r²SCAN+rVV10 predicts that the reaction O-SiH3* + H2O2 → O-SiH2(OOH)* + H2 (co-reactant's ligand exchange; following O-H* + SiH3(NiPr2) → O-SiH3* + HNiPr2; the grafted Si is bonded to one O of the surface) on SiO2(101) surface (α-cristobalite) bearing 4.9 OH/nm² as single silanols (1.63 nm² cell) has a transition-state interatomic distance of the H–H bond made in the reaction of 0.90 Å, a TS distance between the Si and O atoms that become bonded of 2.78 Å, a TS bond length of the O–H bond that is cleaved of 1.35 Å, a TS bond length of the Si–H bond that is cleaved of 1.82 Å and a minimum possible magnitude of the imaginary frequency at the saddle point of 572 cm⁻¹.
r²SCAN+rVV10 gives the reaction H* + H* → H2(g) (recombinative desorption) at neighbouring atoms of two dimers in one row (Si-H and Si-H) on H-covered Si(001)-2×1, with one Ge atom in the nearest like top site that isn't bonded to the site (2.36 nm² cell) a transition-state interatomic distance of the H–H bond made in the reaction of 0.80 Å, a TS bond length of the shorter of the two Si–H bonds that are cleaved of 2.26 Å, a TS bond length of the longer of the two Si–H bonds that are cleaved of 2.28 Å and a minimum possible magnitude of the imaginary frequency at the saddle point of 348 cm⁻¹.